Computed values

[MACE-MPA-0 (machine-learned potential)] YNbO4 in I-4m2 (remark: without LO-TO splitting): highest optical phonon frequency at Γ = 635 cm⁻¹ [measured: YNbO4 (M fergusonite (monoclinic), C2/c): highest zone-centre phonon 832 cm⁻¹ (Raman-active modes only, Raman spectroscopy)]